At the r2SCAN level, the neutral point defect H_i in rhombohedral BaRh2Zn intermetallic [#160] (vs. pure elements, 32 atoms/cell) shows a formation enthalpy of -0.5 eV. At the r2SCAN level, the neutral point defect V_Br (site 3 of 3) in monoclinic strontium bismuth bromide Sr4BiBr5 [#12] (vs. pure elements, 30 atoms/cell) shows a formation enthalpy of 4.4 eV. According to r2SCAN, the neutral point defect As_Sb (site 2 of 3) in monoclinic ordered In0.875Ga0.125As0.625Sb0.375 [#6] (vs. pure elements, 32 atoms/cell) has a formation enthalpy of -0.3 eV. According to vdW-DF3-opt2, the neutral point defect V_Nb in tetragonal tantalum niobium antimonide Ta2NbSb [#131] (vs. pure elements, 32 atoms/cell) (remark: doubtful: it includes the strain energy of another functional's geometry) has a formation enthalpy of 2.7 eV. According to TM, the neutral point defect S_Se (site 3 of 5) in triclinic Pb5SnSSe5 [#1] (vs. pure elements, 36 atoms/cell) (remark: doubtful: it includes the strain energy of another functional's geometry) has a formation enthalpy of 0.0 eV. According to r2SCAN, a neutral Hf vacancy in HfTiNi2Cu2Ga2 [P-4m2] (32-atom cell, from the pure elements) has a formation enthalpy of 0.9 eV. According to r2SCAN, the neutral point defect Rh_Ir in hexagonal Mg3Ir2RhSn3 intermetallic [#189] (vs. pure elements, 27 atoms/cell) has a formation enthalpy of -0.3 eV. At the PET-OMAD-S (machine-learned potential) level, the neutral point defect Cd_i in triclinic Cd5HgS4Te2 [#1] (vs. pure elements, 24 atoms/cell) shows a formation enthalpy of 1.0 eV. According to HSE06, the neutral point defect O_i in monoclinic TaNb5As2P4 [#8] (vs. pure elements, 36 atoms/cell) (remark: doubtful: it includes the strain energy of another functional's geometry) has a formation enthalpy of -1.4 eV. At the r2SCAN+D3(BJ)-ATM+SOC level, the neutral point defect H_i in tetragonal SrPd4Bi2 intermetallic [#140] (vs. pure elements, 28 atoms/cell) (remark: doubtful: it includes the strain energy of another functional's geometry) shows a formation enthalpy of 0.4 eV. According to PBEsol, the neutral point defect N_i in tetragonal RuCo2NiAl4 intermetallic [#123] (vs. pure elements, 32 atoms/cell) has a formation enthalpy of 1.2 eV. According to HSE06, the neutral point defect Y_Al in trigonal Y3PdNiCuAl3 [#143] (vs. pure elements, 27 atoms/cell) (remark: doubtful: it includes the strain energy of another functional's geometry) has a formation enthalpy of 1.5 eV.